Computed values

Compound, Symmetry, Case, Method, Remark, Highest phonon wavenumber at q = 0 (without LO–TO splitting) [1/cm]
Fe-Cd-Ag compound FeCd2Ag, P4/mmm, -, HSE06, "doubtful: the cells may differ in a second way, such as a distortion that only some of them made, so their differences needn't come from the stated change; without LO-TO splitting", 178
Sr-Pd-Zn compound SrPdZn4, P-6m2, -, PBEsol, without LO-TO splitting, 211
hafnium scandium nitride (Hf2ScN), P6_3/mmc, -, r2SCAN, without LO-TO splitting, 477
Mn-Co-Sn compound Mn2CoSn, F-43m, +1.2% uniaxial strain along [111], PBEsol, doubtful; without LO-TO splitting, 245